DFT results

1. monoclinic HfO2 [P21/c], S on O's site next to Y on Hf's site, charge 0, spin 1/2, on the O site with 3 Hf at a mean 2.08 Å, about C1 symmetry, nucleus: Hf with 6 O at 2.05 to 2.24 Å and 1 S at 2.44 Å, 2.44 Å from the atom with the most spin: hybrid DFT (HSE06) (remark: this charge is never the stable one) N↑ − N↓ in the atom's Voronoi cell 0.011 electrons, spin-up minus spin-down p occupation in the atom's PAW sphere 0.001 electrons, d contribution to the site's PAW-sphere spin magnetisation 0.006 electrons